compound & space group & theory & Ir 5d orbital occupancy per atom & barycentre of the filled part of the Ir 5d band referenced to the Fermi energy [eV] & O 2p orbital occupancy per atom & barycentre of the filled part of the O 2p band referenced to the Fermi energy [eV] \\
\hline
FeGeIrO6 & P-31c & r2SCAN+U & 6.4 & -4.35 & 4.9 & -4.29 \\